First-principles data

We ran DFT-PBEsol on Cd2SnSiAs4 (I-4) (remark: doubtful: two programs disagree under PBEsol) and found that its energy of mixing from CdSiAs2 and CdSnAs2 in the I-42d structure is 2.692 meV/atom.